Calculated properties

We ran PBEsol on HSE06 geometries on a nearest-neighbor Al_Hf–V_O pair in monoclinic hafnium oxide in P2₁/c (charge +2, spin 1/2, on the O site with 3 Hf at a mean 2.08 Å, about C1 symmetry, nucleus: Hf with 7 O at 2.03 to 2.25 Å, 4.69 Å from the atom with the most spin) and found that its spin density integrated over the atom's Voronoi cell is 0.003 electrons.
We ran r²SCAN on HSE06 geometries on a nearest-neighbor Mg_Si–Hᵢ pair in beta-silicon nitride (charge 0, spin 1/2, about Cs symmetry, nucleus: Si with 4 N at 1.74 Å, 3.3 Å from the atom with the most spin, mean of 2 alike) and found that its spin density integrated over the atom's Voronoi cell is 0.000 electrons.
When a nearest-neighbor C_Si–S_Si pair in diamond cubic silicon (charge +1, spin 1/2, about C3v symmetry, nucleus: Si with 4 Si at 2.35 to 2.36 Å, 5.53 Å from the atom with the most spin, mean of 3 alike) is calculated with PBEsol on HSE06 geometries (remark: sensitive to the k-mesh), the spin density integrated over the atom's Voronoi cell is 0.010 electrons.
We ran r²SCAN on HSE06 geometries on a nearest-neighbor V_Si–Hᵢ pair in 4H-silicon carbide (4H polytype, charge -2, spin 1/2, on the quasi-cubic site of Si, about C1 symmetry, nucleus: Si with 4 C at 1.84 to 1.90 Å, 1.84 Å from the atom with the most spin) and found that its spin density integrated over the atom's Voronoi cell is 0.011 electrons.